HSE12s gives YAg2Si2 [I4/mmm, no. 139] a calculated band gap of 0.00 eV.
HSE gives FeGaO3 (gallium ferrite) [P63/mmc, no. 194] (spins up-up-down-down) a calculated band gap of 3.16 eV. Experimentally, FeGaO3 (Pna21) has a band gap of 2.7 eV (approximate value, photocatalyst sample).
HSE gives MnWCo3 [Cc, no. 9] a calculated band gap of 0.00 eV.
LDA gives YZrSbO6 [P-31m, no. 162] a calculated band gap of 2.10 eV.
N12-SX predicts that an ultrathin sheet of Ge2SeTe (+1.5% biaxial strain in its plane) (remark: doubtful: it relaxed to a cell whose proportions differ from the given one's by over 8%) has a calculated band gap of 1.42 eV.
HSE gives Ag2CuPS4 [Ama2, no. 40] a calculated band gap of 2.38 eV.
LDA predicts that Sn7Ge4Si [P3m1, no. 156] has a calculated band gap of 0.00 eV.
r²SCAN gives PbSr4O5 [C2/m, no. 12] a calculated band gap of 3.25 eV.
GW (G0W0@PBE) gives HfSnSe4 [P-3m1] (-1% biaxial strain in the (0001) plane) a calculated band gap of 1.04 eV.
r²SCAN predicts that NbMoS4 [R3m, no. 160] (+3% shear strain between [11-20] and [1-100]) has a calculated band gap of 0.00 eV.
DD-r2SCANH gives C10F8 [P21/c, no. 14] a calculated band gap of 5.88 eV.
r²SCAN gives Pb2IrBiO6 [R-3, no. 148] a calculated band gap of 0.00 eV.
LDA predicts that C9H14Br6N2O4 [P21, no. 4] (on the lattice of C9H14Cl6N2O4) has a calculated band gap of 2.73 eV.
HSE gives TiMo2Si2C5 [P3m1, no. 156] a calculated band gap of 0.00 eV.
HSEsol gives C14H14N4O4 [P-1, no. 2] (at 0.5 GPa) a calculated band gap of 3.10 eV.
HSE gives HfTa3Zr4 [Cmmm, no. 65] a calculated band gap of 0.00 eV.